Calculated properties

compound  symmetry  functional  result
Ca2Au3Ga6  P-62m  DFT-r2SCAN  nearest neighbours (Au–Ga) 2.52 Å; nearest neighbours (Ca–Au) 3.23 Å
Ba8AuBi5  I-4, tetragonal  r2SCAN+rVV10  nearest neighbours (Ba–Bi) 3.48 Å; nearest neighbours (Ba–Au) 3.57 Å
NaCuPuTe3  Cmcm, orthorhombic  r2SCAN+rVV10  nearest neighbours (Cu–Te) 2.59 Å; nearest neighbours (Pu–Te) 3.04 Å; nearest neighbours (Na–Te) 3.29 Å
SrBiO(BO3)  C2/m, monoclinic  DFT-r2SCAN  nearest neighbours (B–O) 1.37 Å; nearest neighbours (Bi–O) 2.03 Å; nearest neighbours (Sr–O) 2.65 Å
Y2Pd4AlSn  P-3m1  DFT-r2SCAN  nearest neighbours (Pd–Al) 2.66 Å; nearest neighbours (Pd–Sn) 2.70 Å; nearest neighbours (Y–Pd) 2.92 Å
Sc2Pd12Ge7  P-6  DFT-r2SCAN  nearest neighbours (Pd–Ge) 2.42 Å; nearest neighbours (Sc–Ge) 3.03 Å
RhAsS  P213, cubic  DFT-r2SCAN  nearest neighbours (As–S) 2.29 Å; nearest neighbours (Rh–S) 2.42 Å
Sc3Mg2Ni3  P63/mcm, hexagonal  DFT-r2SCAN  nearest neighbours (Sc–Ni) 2.65 Å; nearest neighbours (Mg–Mg) 2.69 Å
Li2Ba2TeO6  R-3m, rhombohedral  DFT-r2SCAN  nearest neighbours (Li–O) 1.80 Å; nearest neighbours (Te–O) 1.93 Å; nearest neighbours (Ba–O) 2.89 Å
Sr2RhIr3As4  P-4m2, tetragonal  DFT-r2SCAN  nearest neighbours (Ir–As) 2.46 Å; nearest neighbours (Rh–As) 2.55 Å; nearest neighbours (Sr–As) 3.25 Å
Sn3TeSe8  R-3m, rhombohedral  r2SCAN+rVV10  nearest neighbours (Sn–Se) 2.72 Å; nearest neighbours (Te–Se) 2.80 Å
Sr2Pt3  Cmce, orthorhombic  DFT-r2SCAN  nearest neighbours (Pt–Pt) 2.67 Å; nearest neighbours (Sr–Pt) 3.15 Å
Cs2MoAs2O9  P-1, triclinic  DFT-r2SCAN  nearest neighbours (As–O) 1.64 Å; nearest neighbours (Mo–O) 1.71 Å; nearest neighbours (Cs–O) 2.99 Å
hodgkinsonite (Zn2MnSiO4(OH)2)  -  r2SCAN+U  nearest neighbours (H–O) 0.97 Å; nearest neighbours (Si–O) 1.63 Å; nearest neighbours (Zn–O) 1.93 Å; nearest neighbours (Mn–O) 2.17 Å
orthorhombic-I ZrO2  -  DFT-r2SCAN  nearest neighbours (Zr–O) 2.07 Å
TiIrPdCu  F-43m, cubic  DFT-r2SCAN  nearest neighbours (Ir–Cu) 2.63 Å; nearest neighbours (Ti–Ir) 2.63 Å; nearest neighbours (Ti–Pd) 2.63 Å